First-principles data

GGA-PBE predicts that CdZn3S4 (cadmium zinc sulfide) (space group P3m1) has a modulus of rigidity (Hill average) of 26.87 GPa, an E_VRH of 70.72 GPa, an elastic modulus C11 of 99.68 GPa, an elastic modulus C12 of 47.72 GPa and an elastic modulus C13 of 39.28 GPa.
GGA-PBE predicts that FeCoB2 (iron cobalt boride) (space group Pmn21) (-1.5% (010) biaxial strain) has a distance from Fe to its farthest first-shell neighbor of 2.160 angstrom and an ε⊥ (normal to the (010) plane) of 1.816 %.
r²SCAN gives defect chalcopyrite mercury gallium selenide (space group I-4) (+2% (001) biaxial strain) a harmonic mean of the directional hole effective masses of 0.314 mₑ, a ΔE vs. the undeformed cell of 2.500 meV atom⁻¹ and a ⟨σ∥⟩ (tension positive) of 0.804 GPa.
GGA-PBEsol predicts that Ca2TiZrO6 (space group P4/mcc) (remark: doubtful) has an electron effective mass of 1.07 mₑ.